DFT results

At the DD-PBE0 on HSE06 geometries level, a complex of F substituting for O and Ge substituting for Zr (F_O–Ge_Zr) in monoclinic ZrO2 (P21/c) (charge 0, spin 1/2, on the O site with 3 Zr at a mean 2.09 Å, about C1 symmetry, nucleus: Ge with 4 O at 1.83 to 2.23 Å, part of the defect and with the most spin) (remark: this charge is never the stable one) shows a germanium-73 quadrupole coupling constant (QCC) of 31.5 MHz and a spin-up minus spin-down electron count in the atom's Voronoi cell of 0.469 electrons.

According to r2SCAN on HSE06 geometries, a complex of F substituting for O and Y substituting for Ge (F_O–Y_Ge) in quartz-type GeO2 (charge -1, spin 1/2, about C1 symmetry, nucleus: Ge with 3 O at 1.77 to 1.79 Å, with the most spin) (remark: this charge is never the stable one) has a germanium-73 quadrupole coupling constant (QCC) of 22.6 MHz and a spin-up minus spin-down electron count in the atom's Voronoi cell of 0.453 electrons.